Calculated properties

- a-HfO$_2$ slab with 6.7 surface OH per nm², reaction O-[C6H11]* + Ru(EtCp)2 → O-Ru(EtCp)* + [C6H11]EtCp (Ru(EtCp)2 = bis(ethylcyclopentadienyl)ruthenium) at a full inhibitor layer of 3-hexyne (bound by hexyne + H* → C6H11*; 2.5 per nm²), lateral cell area: 1.19 nm²: rev-vdW-DF2//r2SCAN+rVV10 (remark: not checked against measurements; one patch of a glass that a learned potential made; the separated products may be too high) energy of the separated products relative to the separated reactants 2.57 eV
- diamond cubic Si [No. 227], Al$_\text{Si}$–Au$_\text{Si}$ pair, net magnetization 1 μB (q = +1), 2 μB (q = 0): DD-r2SCAN (remark: the spin is unsure; such barriers missed their lab check, and real ones can be far lower) Marcus-theory energy barrier to hole capture, initial charge 0 0.03 eV
- surface-bound CH$_3$NCH$_2$ on silicon-terminated TaSi$_2$(10-12): r2SCAN+rVV10//rev-vdW-DF2 (remark: the same calculation in rev-vdW-DF2 missed its lab check) adsorption energy E$_{ads}$ (negative = bound) -2.09 eV, formation energy E$_f$ with respect to gaseous CH$_4$, NH$_3$ and H$_2$ 1.40 eV
- dehydrated a-SiO$_2$ (strained, exposed Si sites, 1.4 free OH nm⁻²), C atom (bonded to 3 H and C) of intact adsorbed BuPO3H2, at a coverage of 0.69/nm²: r2SCAN on r2SCAN+rVV10 geometries (remark: one small patch, and a learned potential made the glass; the surface is metastable, as it has a lower form; at best metastable, as a reacted form is lower) Bader charge on C in the ground state 0.01 e, Bader charge on core-ionised C, counting the hole's positive charge -1.09 e, Bader electron gain ΔN of the adsorbate in response to core ionization (overestimates the transferred charge) 0.04